{"formula": "monoclinic ZrO₂", "case": "Ge_Zr-Ti_Zr associate, in the q = 0 charge state", "xc": "DFT-r2SCAN", "Bader partial charge q on one oxygen atom lying 1.2 Å from the defect center [e]": -1.30, "q_Bader(O) for one atom 2.1 Å from the defect center (lower of 2 distinct values at this distance) [e]": -1.30, "net Bader charge of one oxygen atom located 2.1 Å from the center of the defect, for the higher-valued of 2 kinds of site there [e]": -1.24, "Bader partial charge q on one oxygen atom lying 2.3 Å from the defect center [e]": -1.26, "Bader partial charge q on one oxygen atom lying 2.7 Å from the defect center [e]": -1.33, "average Bader charge of 2 O atoms 2.9 Å from the defect center [e]": -1.33}
{"formula": "bare a-Al₂O₃", "case": "surface O atom (bonded to 2 Al; 3.7 Å below the adsorbate-free surface's top heavy atom) beside reacted MeOH (split into CH3O (on Al) and H (on O)), adsorption density 0.90 nm⁻²", "xc": "r²SCAN on r²SCAN+rVV10 geometries", "remark": "one small patch, and a learned potential made the glass; other products may be lower", "ground-state QTAIM charge of O [e]": -1.63, "Q_Bader of O (final state, incl. core-hole charge) [e]": -0.90}
{"formula": "zircon-type ZrSiO₄", "case": "V_O-V_Zr associate, in the q = 0 charge state", "xc": "DFT-r2SCAN", "mean Bader charge on the 2 O atoms in the lower-valued of 2 groups at 3.3 Å from the defect centre [e]": -1.48, "net Bader charge of one oxygen atom located 3.3 Å from the center of the defect, for the higher-valued of 2 kinds of site there [e]": -1.41, "Bader partial charge q on one silicon atom lying 3.3 Å from the defect center [e]": 3.18, "average Bader charge of 2 O atoms 3.4 Å from the defect center [e]": -1.48, "Bader partial charge q on one silicon atom lying 3.5 Å from the defect center [e]": 3.16, "Bader partial charge q on one oxygen atom lying 3.5 Å from the defect center [e]": -1.52}
{"formula": "aminated monoclinic HfO2(001), with 3.8 bridging NH2 and 3.8 bridging OH per nm²", "case": "O atom (in C6O6W; bonded to C; 4.7 Å above the adsorbate-free surface's top heavy atom) of reacted W(CO)6 (turned into C6H2NO6W (with NH2 from the slab, on Hf)), coverage 0.95 per nm²", "xc": "r²SCAN on r²SCAN+rVV10 geometries", "remark": "the surface is metastable, as it has a lower form; other products may be lower", "ground-state QTAIM charge of O [e]": -1.16, "Q_Bader of O (final state, incl. core-hole charge) [e]": -0.69, "number of electrons gained by the adsorbate on core-hole formation from Bader analysis, which overestimates the charge transfer": 0.15}
{"formula": "cubic Y₂O₃", "case": "F_O-Si_Y associate, charge +2, on the Y site with 6 O at 2.25 to 2.33 Å, atom: O with 1 Si at 1.69 Å and 3 Y at 2.42 to 2.54 Å, 1.7 Å from the defect", "xc": "DFT-r2SCAN", "O Bader charge q (ground state) [e]": -1.58, "defect-induced change in the Bader charge on oxygen [e]": -0.11}
{"formula": "α-cristobalite SiO₂(101) surface with 4.9 single silanol groups per nm²", "case": "O atom (in C4H13N2O3Si; bonded to O and C) of the adsorbed product of the step O-SiH(NMe2)2* + O3 → O-SiH(NMe2)(NMeCH2-OOOH)* (earlier: SiH(NMe2)3 binds at O-H and loses NMe2 as HNMe2), adsorption density 0.61 nm⁻²", "xc": "r²SCAN on r²SCAN+rVV10 geometries", "remark": "the product may have lower forms", "ground-state QTAIM charge of O [e]": -0.55}
{"formula": "hydroxylated (111) surface of bixbyite-type In₂O₃ with a bridging OH coverage of 3.4 nm⁻²", "case": "surface O atom (bonded to 2 In, and to Hf of the adsorbate; 0.4 Å below the adsorbate-free surface's top heavy atom) beside reacted Hf(NMe2)4 (turned into C8H25HfN4 (with H from the slab, on In and O)), adsorption density 0.56 nm⁻²", "xc": "r²SCAN on r²SCAN+rVV10 geometries", "remark": "other products may be lower", "ground-state QTAIM charge of O [e]": -1.30, "Q_Bader of O (final state, incl. core-hole charge) [e]": -0.82}
{"formula": "HfZrO4", "sg": "Pc", "case": "C on O's site next to Y on Zr's site, polar orthorhombic phase, Hf and Zr in alternate (001) planes, charge -1, on the O site with 2 Hf at 2.13 to 2.25 Å and 2 Zr at 2.13 to 2.26 Å", "xc": "DFT-r2SCAN", "Bader partial charge q on one oxygen atom lying 3.4 Å from the defect center [e]": -1.34, "Bader partial charge q on one oxygen atom lying 3.5 Å from the defect center [e]": -1.32, "Bader partial charge q on one hafnium atom lying 5.0 Å from the defect center [e]": 2.66}